Ba2In2O5 in C2/m by DFT (LDA) (remark: doubtful: it includes the strain energy of another functional's geometry) -> formation enthalpy -2.3 eV atom⁻¹
Cu2SiS3 in Cmc21 by PET-MAD-S 1.6+D3(BJ) (machine-learned potential) -> formation enthalpy -0.6 eV atom⁻¹
Au4SnSiSb2 in Imma by DFT-HSE06 -> formation enthalpy 0.1 eV atom⁻¹
Ca3HfZr2N6 in C2/m by DFT-HSE06 -> formation enthalpy -1.6 eV atom⁻¹
Cd4ZnS3Se2 in Cm by DFT-HSE06 -> formation enthalpy -0.8 eV atom⁻¹
WAlO4 in C2/m by r2SCAN+rVV10 -> formation enthalpy -2.8 eV atom⁻¹
NbPdTe2 in P21/c, 2D sheet, 1-layer-thick film by SevenNet-l3i5 (machine-learned potential) (remark: doubtful: it includes the strain energy of another functional's geometry) -> formation enthalpy -0.4 eV atom⁻¹
RuWPt4Al8 in C2/m by DFT-PBEsol -> formation enthalpy -0.8 eV atom⁻¹
Zr2TiSn2Se10 in C2/m, 2D sheet, 1-layer-thick film by r2SCAN+D3(BJ) -> formation enthalpy -1.0 eV atom⁻¹
Pt4Pd5Ge4 in I4/m by PET-OMat-S (machine-learned potential) -> formation enthalpy -0.4 eV atom⁻¹
ScInN2 in Pmma by DFT-r2SCAN -> formation enthalpy -1.0 eV atom⁻¹
Pd6Te5S in R32 by DFT-PBEsol -> formation enthalpy -0.3 eV atom⁻¹